Calculated properties

Task: estimate the r2SCAN+rVV10 result for Fm-3m K2O (110) grown on P-43m Cu3TaS4 (110).
Answer: work per unit area to separate the interface into two free surfaces 1.42 J/m2, shortest nearest-neighbour distance across the interface 1.74 Å and interface dipole potential -1.32 eV

Q: What does r2SCAN+rVV10 give for Pm-3m BaZrO3 (110) grown on Pm-3m UO3 (110), fit 2?
A: The work per unit area to separate the interface into two free surfaces is 2.52 J/m2, the shortest nearest-neighbour distance across the interface is 2.05 Å and the interface dipole potential is -0.646 eV.

Q: What does r2SCAN+rVV10 give for P63/mmc Ru (0001) grown on P21/c HfO2 (10-1), fit 2 (remark: this method failed a lab check: work of separation)?
A: The work per unit area to separate the interface into two free surfaces is 1.48 J/m2.

Q: What does r2SCAN+rVV10 give for P42/mnm MgF2 (101) grown on P21 Te2O5 (10-1), fit 3?
A: The work per unit area to separate the interface into two free surfaces is 1.13 J/m2, the shortest nearest-neighbour distance across the interface is 2.00 Å and the interface dipole potential is -0.374 eV.

Q: What does r2SCAN+rVV10 give for Pm-3m NbIr3 (100) grown on P4/nmm WO3 (001) (remark: this method failed a lab check: work of separation)?
A: The work per unit area to separate the interface into two free surfaces is 1.97 J/m2.

Q: What does r2SCAN+rVV10 give for Pm-3m TiIr3 (110) grown on Fm-3m CoSi2 (110)?
A: The work per unit area to separate the interface into two free surfaces is 4.98 J/m2, the shortest nearest-neighbour distance across the interface is 2.35 Å and the work function of TiIr3 minus that of CoSi2 is -0.224 eV.

Task: estimate the r2SCAN+rVV10 result for P-421c Pd4Se (100) grown on F-43m InSb (110) (remark: this method failed a lab check: work of separation).
Answer: work per unit area to separate the interface into two free surfaces 2.46 J/m2

Task: estimate the r2SCAN+rVV10 result for Fm-3m CaO (100) grown on F-43m GaP (100).
Answer: work per unit area to separate the interface into two free surfaces 0.896 J/m2, shortest nearest-neighbour distance across the interface 1.95 Å and interface dipole potential -2.78 eV

Task: estimate the r2SCAN+rVV10 result for Fm-3m SrO (100) grown on P-3m1 CaMg2As2 (0001).
Answer: work per unit area to separate the interface into two free surfaces 1.09 J/m2, shortest nearest-neighbour distance across the interface 2.06 Å and interface dipole potential -2.14 eV

Q: What does r2SCAN+rVV10 give for Fm-3m BaO (100) grown on P-62m CaP (10-10)?
A: The work per unit area to separate the interface into two free surfaces is 0.900 J/m2, the shortest nearest-neighbour distance across the interface is 2.27 Å and the interface dipole potential is -2.06 eV.

Task: estimate the r2SCAN+rVV10 result for P4/nmm SnO(001) on Pm-3m LaAlO3(100).
Answer: work per unit area to separate the interface into two free surfaces 0.692 J/m2, shortest nearest-neighbour distance across the interface 2.12 Å and interface dipole potential 1.36 eV

Q: What does r2SCAN+rVV10 give for P-3m1 TiS2 (0001) grown on P63/mmc WSe2 (0001)?
A: The work per unit area to separate the interface into two free surfaces is 0.395 J/m2, the shortest nearest-neighbour distance across the interface is 3.51 Å and the interface dipole potential is 0.928 eV.

Task: estimate the r2SCAN+rVV10 result for Pnma CaSnO3 (010) grown on Pnma Ca2GeO4 (010).
Answer: work per unit area to separate the interface into two free surfaces 1.61 J/m2, shortest nearest-neighbour distance across the interface 2.04 Å and interface dipole potential 0.808 eV

Task: estimate the r2SCAN+rVV10 result for Fm-3m NaI (100) grown on Amm2 BaTiO3 (100).
Answer: work per unit area to separate the interface into two free surfaces 0.412 J/m2, shortest nearest-neighbour distance across the interface 2.47 Å and interface dipole potential 0.256 eV

Task: estimate the r2SCAN+rVV10 result for P-3m1 ZrTe2 (0001) grown on P-3m1 SnS2 (0001) (remark: this method failed a lab check: work of separation).
Answer: work per unit area to separate the interface into two free surfaces 0.226 J/m2

Q: What does r2SCAN+rVV10 give for Fm-3m HfN(100) on P42/mnm MgF2(100) (remark: this method failed a lab check: work of separation)?
A: The work per unit area to separate the interface into two free surfaces is 0.866 J/m2.

Q: What does r2SCAN+rVV10 give for Fm-3m Li2Se(110) on I4/mmm Bi2O2Se(103)?
A: The work per unit area to separate the interface into two free surfaces is 0.899 J/m2, the shortest nearest-neighbour distance across the interface is 1.87 Å and the interface dipole potential is -0.0632 eV.

Q: What does r2SCAN+rVV10 give for Pm-3m TbMg (110) grown on C2/m Lu2Si2O7 (110) (remark: this method failed a lab check: work of separation)?
A: The work per unit area to separate the interface into two free surfaces is 1.09 J/m2.

Q: What does r2SCAN+rVV10 give for Pnma Ca3AsN (110) grown on I41/amd ScPO4 (100)?
A: The work per unit area to separate the interface into two free surfaces is 0.880 J/m2, the shortest nearest-neighbour distance across the interface is 2.41 Å and the interface dipole potential is -1.07 eV.

Task: estimate the r2SCAN+rVV10 result for bilayer RhNiTe4 (remark: this method failed a lab check: work of separation).
Answer: energy per unit area required to separate the layers 0.734 J/m2

Task: estimate the r2SCAN+rVV10 result for Fm-3m Pb (110) grown on F-43m AlSb (110) (remark: this method failed a lab check: work of separation).
Answer: work per unit area to separate the interface into two free surfaces 0.616 J/m2

Q: What does r2SCAN+rVV10 give for Fd-3m HfW2(111) on I4/mcm TiSb2(112)?
A: The work per unit area to separate the interface into two free surfaces is 4.01 J/m2, the shortest nearest-neighbour distance across the interface is 2.79 Å and the work function of HfW2 minus that of TiSb2 is 0.296 eV.

Task: estimate the r2SCAN+rVV10 result for F-43m AlAs (100) grown on Pnma Sr2Ge (001).
Answer: work per unit area to separate the interface into two free surfaces 1.27 J/m2, shortest nearest-neighbour distance across the interface 2.45 Å and interface dipole potential 2.79 eV

Q: What does r2SCAN+rVV10 give for Pm-3m PrCd (110) grown on P63mc AlN (11-20) (remark: this method failed a lab check: work of separation)?
A: The work per unit area to separate the interface into two free surfaces is 1.61 J/m2.

Task: estimate the r2SCAN+rVV10 result for P42/mnm RuO2 (101) grown on P21/c ZrO2 (110) (remark: this method failed a lab check: work of separation).
Answer: work per unit area to separate the interface into two free surfaces 1.37 J/m2

Task: estimate the r2SCAN+rVV10 result for Fm-3m VN (100) grown on P4/mmm MnGa (001).
Answer: work per unit area to separate the interface into two free surfaces 3.35 J/m2 and shortest nearest-neighbour distance across the interface 1.98 Å

Task: estimate the r2SCAN+rVV10 result for R-3m Sb (0001) grown on P63/m Si3N4 (10-10) (remark: this method failed a lab check: work of separation).
Answer: work per unit area to separate the interface into two free surfaces 1.07 J/m2

Task: estimate the r2SCAN+rVV10 result for Pbcn Mo2C(101) on R-3m CuAlO2(01-12) (remark: this method failed a lab check: work of separation).
Answer: work per unit area to separate the interface into two free surfaces 1.80 J/m2

Task: estimate the r2SCAN+rVV10 result for Pm-3m KMgF3 (110) grown on Pnma Sr3GeO (100).
Answer: work per unit area to separate the interface into two free surfaces 0.506 J/m2, shortest nearest-neighbour distance across the interface 2.55 Å and interface dipole potential -0.327 eV

Task: estimate the r2SCAN+rVV10 result for I4/mmm Cs2HgO2 (001) grown on R3m GeTe (11-20).
Answer: work per unit area to separate the interface into two free surfaces 0.249 J/m2, shortest nearest-neighbour distance across the interface 3.70 Å and interface dipole potential -1.35 eV

Q: What does r2SCAN+rVV10 give for P42/mnm IrO2 (100) grown on P42/mnm RuO2 (100), fit 4?
A: The work per unit area to separate the interface into two free surfaces is 4.79 J/m2, the shortest nearest-neighbour distance across the interface is 1.93 Å and the work function of IrO2 minus that of RuO2 is 0.330 eV.

Q: What does r2SCAN+rVV10 give for I4/mcm Fe2B(001) on Fm-3m ZrN(100)?
A: The work per unit area to separate the interface into two free surfaces is 2.88 J/m2, the shortest nearest-neighbour distance across the interface is 1.53 Å and the work function of Fe2B minus that of ZrN is 3.35 eV.